Simulation summary

1. ferroelectric orthorhombic (Pca2_1) Hf0.5Zr0.5O2(111) sandwiched between short-circuited Ir(111) electrodes, 6 cation planes thick, ordered alloy, fcc Ir strained to fit the film, abrupt single-domain model, polarization counted from cubic fluorite, with 1/2 O added and 1/2 H added for each outermost cation at its top interface, polarized away from the top interface: RPBE on r²SCAN+rVV10 geometries (remark: not checked against measurements; includes any change in the interface's reconstruction) energy change from the stoichiometric interface relative to O2 and H2 at 0 K, uncorrected -1.80 eV per OH added